First-principles data

gaseous V(tBu)4 by PBE0-D3(BJ) -> molecular dipole moment 0.00 D, HOMO level -6.13 eV, computed frontier orbital energy gap 4.21 eV, zero point energy 1269.2 kJ mol⁻¹, S°_298 675 J/(mol K), ω of the strongest IR band (harmonic) 2997 1/cm
amorphous 3:1:2 indium-gallium-zinc oxide, In atom (with a share of the trapped electrons; neighbours O at 2.00, 2.25 and 2.39 Å; nearest metal In at 2.85 Å; 1.54 Å from the defect) at an O vacancy (charge 0; the missing O was bonded to 2 In, 1 Ga and 1 Zn; nearest metals In at 1.5 Å, In at 1.7 Å, Ga at 2.3 Å, Zn at 2.9 Å and Ga at 3.4 Å) by r²SCAN ΔSCF (remark: not checked against measurements; a learned potential made the glass; includes a lasting rearrangement of the glass) -> In 3d core-level shift (CLS) from the mean In binding energy in the pristine film -0.22 eV
AlN [P63mc], ordered C-for-Al substitution (1 per 8 Al sites), wurtzite structure, neutral Al7CN8 cell of symmetry P3m1, in shear on (10-10) along [-12-10], other stresses relaxed by r2SCAN (remark: run without spin, though a magnetic state lies lower at the highest stress) -> strain normal to the shear plane at 1.4% shear strain 0.0 %, strain normal to the shear plane at 3.5% shear strain 0.1 %, strain normal to the shear plane at 7% shear strain 0.3 %, strain normal to the shear plane at 10.5% shear strain 0.8 %, strain normal to the shear plane at 14% shear strain 1.3 %, strain normal to the shear plane at 17.5% shear strain 1.9 %
the aqueous cleavage of the Si-O bond of SiF3-OSO2OH (a cluster model of SiO2 in sulfuric acid) by H3PO4, 3 further explicit waters, etchant at 1 mol/L, associative path by ωB97M-V/C-PCM//B3LYP-D4 (remark: this method missed its lab check) -> ΔG(separated reactants → product complex) at 25 °C -22.4 kJ mol⁻¹
cassiterite (SnO2), calcium-on-tin substitution (Ca_Sn) by DD-RSH-CAM -> shortest Ca–O separation, defect charge +1 2.08 angstrom, displacement of Ca from the lattice site in charge state +1 0.37 angstrom, shortest Ca–O separation, defect charge 0 2.20 angstrom, displacement of Ca from the lattice site in charge state 0 0.00 angstrom, shortest Ca–O separation, defect charge -1 2.19 angstrom, displacement of Ca from the lattice site in charge state -1 0.11 angstrom
one Rh atom on free-standing graphene with a single C vacancy whose 3 rim atoms are replaced by N, where it lands by r²SCAN+rVV10 -> net Bader charge of Rh 0.61 e, Rh magnetic moment (Hirshfeld) 1.36 μ_B, total magnetic moment 2 μ_B, shortest Rh–N interatomic distance 2.06 angstrom
decomposition of surface-bound CH into carbon and H adatoms on Cu(111) by harmonic transition-state theory on RPBE//rev-vdW-DF2 -> lg(k_fwd/s⁻¹) at 200 °C -6.9, lg(k_fwd/s⁻¹) at 300 °C -3.4, lg(k_fwd/s⁻¹) at 400 °C -0.9, log10 of the reverse rate constant in s⁻¹ at 300 °C, per site at unit coverages 7.8
As in place of one Nb atom 2.2 Å below the Nb(110) surface by BEEF-vdW on rescaled rev-vdW-DF2 geometries (remark: the same calculation in rev-vdW-DF2 missed its lab check on pure metals) -> substitutional incorporation energy (As source: gaseous AsH3 minus 3/2 H2, Nb sink: crystalline Nb) -1.16 eV, impurity segregation energy, E(this site) − E(same site type 4.6 Å deep) 0.52 eV
self-trapped-hole peroxide state (q = +2) in a-In-Ga-Zn-O with In:Ga:Zn = 1:3:6, on atoms within a few Å of an O site at the top of the valence band, originally bonded to Zn at 1.96 Å, Zn at 1.96 Å, Zn at 2.02 Å, Zn at 2.04 Å by DD-PBE0 (remark: a learned potential made the glass; not checked against measurements, and a related check on crystals missed; one site in one model) -> (2+/0) CTL below the CBM 2.17 eV, (2+/0) CTL above the VBM 1.42 eV
gas-phase reaction SBr2 → SBr + Br by ωB97M-V//PBE0-D3(BJ) (remark: not checked against measurements) -> BDE at 298 K 196.9 kJ mol⁻¹, Gibbs energy change on reaction at 298 K and 1 bar 162 kJ mol⁻¹, Gibbs energy change on reaction at 500 K and 1 bar 138 kJ mol⁻¹, Gibbs energy change on reaction at 700 K and 1 bar 114 kJ mol⁻¹
β-Si3N4 [P63/m], complex of a hydrogen interstitial defect and a hydrogen interstitial defect (H_i–H_i), in its lowest form at each charge by DD-r²SCAN (remark: not checked against measurements) -> defect relaxation volume for q = 0 1.1 Å^3, strain derivative of the formation energy in charge state 0 under tensile biaxial strain in the (001) plane -64 meV/%, ∂E_form/∂ε for [100] uniaxial loading with free lateral relaxation, tensile strain positive, charge 0 -18 meV/%
H2Se adsorbed on hydroxylated α-Al2O3(0001), with 15.3 bridging OH per nm², coverage 0.73 per nm², intact by HSE06-D3//r²SCAN+rVV10 (remark: not checked against measurements) -> binding energy to the surface (negative if bound) -0.50 eV
amorphous 4:1:1 indium-gallium-zinc oxide, O atom (bonded to 3 In; 3.24 Å from the defect) at an O vacancy holding two H (charge 0; as two H on metals; the missing O was bonded to 4 In; nearest metals In at 2.2 Å, In at 2.2 Å, In at 2.2 Å, In at 2.3 Å and In at 3.7 Å) by HSE06 on r²SCAN geometries (remark: such values missed their lab check; a learned potential made the glass; includes a lasting rearrangement of the glass) -> oxygen-17 quadrupolar coupling C_Q 6.29 MHz
amorphous MoO3 with 4.1 OH per nm² (a model of molybdenum's native oxide), reaction O-H* + Hf(NMe2)4 → O-Hf(NMe2)3* + HNMe2 (Hf(NMe2)4 = tetrakis(dimethylamido)hafnium) at a full inhibitor layer of ethanol (bound by EtOH + OH* → C2H5O* + H2O; 3.4 per nm²), 1.46 nm² cell by r²SCAN+rVV10 (remark: not checked against measurements; a structure isn't fully relaxed; may be too low, as electrons probably enter the slab's coarsely sampled conduction band; one patch of a glass that a learned potential made) -> ΔE_rxn (separated reactants → adsorbed products) -2.79 eV
5-atom Co cluster on bare β-Mo2N(001), lowest flat-lying form by PBEsol -> closest Co···Co contact within the cluster 2.37 angstrom, min. distance to a surface nitrogen atom 1.80 angstrom, cluster charge by Bader (QTAIM) partitioning -0.84 e, Hirshfeld net spin population N↑ − N↓ of the cluster 5.5 μ_B, cluster adhesion energy referenced to the unrelaxed gas-phase cluster in its supported shape (positive means bound) 15.15 eV
alpha-cristobalite SiO2 (101) surface, single silanol coverage 4.9 /nm², reaction O-H* + HfI4 → O-HfI3* + HI (first ligand exchange), 1.63 nm² cell by r²SCAN+rVV10 -> formed Hf-O bond length in the final state (FS) 1.88 angstrom